[r2SCAN] Ni₅ScGe₂ (Immm, No. 71): plasma frequency = 3.07 eV, rms Fermi velocity = 2.71 ×10⁵ m/s, resistivity times mean free path = 17.1 ×10⁻¹⁶ Ω m², lowest plasma frequency = 2.90 eV, highest plasma frequency = 3.18 eV, resistivity times mean free path along best axis = 13.4 ×10⁻¹⁶ Ω m²
[r2SCAN] La5Pd5Cu2 (C2/m): plasma frequency = 2.79 eV, rms Fermi velocity = 3.36 ×10⁵ m/s, resistivity times mean free path = 23.0 ×10⁻¹⁶ Ω m², lowest plasma frequency = 2.21 eV, highest plasma frequency = 3.13 eV, resistivity times mean free path along best axis = 19.2 ×10⁻¹⁶ Ω m²
[r2SCAN] NiCoSc₂ (Amm2, No. 38): plasma frequency = 2.39 eV, rms Fermi velocity = 2.13 ×10⁵ m/s, resistivity times mean free path = 21.8 ×10⁻¹⁶ Ω m², lowest plasma frequency = 1.55 eV, highest plasma frequency = 3.01 eV, resistivity times mean free path along best axis = 16.0 ×10⁻¹⁶ Ω m²
[r2SCAN] CuPSe₂ (Pnma, No. 62): plasma frequency = 1.45 eV, rms Fermi velocity = 2.26 ×10⁵ m/s, resistivity times mean free path = 59.1 ×10⁻¹⁶ Ω m², lowest plasma frequency = 1.10 eV, highest plasma frequency = 1.81 eV, resistivity times mean free path along best axis = 45.1 ×10⁻¹⁶ Ω m²
[r2SCAN] Cr₃Ta₂Si (R-3m, No. 166): plasma frequency = 2.99 eV, rms Fermi velocity = 3.88 ×10⁵ m/s, resistivity times mean free path = 22.6 ×10⁻¹⁶ Ω m², lowest plasma frequency = 2.88 eV, highest plasma frequency = 3.05 eV, resistivity times mean free path along best axis = 22.0 ×10⁻¹⁶ Ω m²
[r2SCAN] Cu2Au6Al (C2/m): plasma frequency = 6.96 eV, rms Fermi velocity = 10.4 ×10⁵ m/s, resistivity times mean free path = 11.1 ×10⁻¹⁶ Ω m², lowest plasma frequency = 5.86 eV, highest plasma frequency = 7.68 eV, resistivity times mean free path along best axis = 9.34 ×10⁻¹⁶ Ω m²
[r2SCAN] ScY₂CaSe₄ (P2/m, No. 10): plasma frequency = 4.39 eV, rms Fermi velocity = 6.09 ×10⁵ m/s, resistivity times mean free path = 16.7 ×10⁻¹⁶ Ω m², lowest plasma frequency = 4.17 eV, highest plasma frequency = 4.58 eV, resistivity times mean free path along best axis = 15.6 ×10⁻¹⁶ Ω m²
[r2SCAN] tricobalt tetrasulfide (Co₃S₄) (C2/m, No. 12): plasma frequency = 1.31 eV, rms Fermi velocity = 1.98 ×10⁵ m/s, resistivity times mean free path = 62.6 ×10⁻¹⁶ Ω m², lowest plasma frequency = 0.90 eV, highest plasma frequency = 1.80 eV, resistivity times mean free path along best axis = 36.7 ×10⁻¹⁶ Ω m²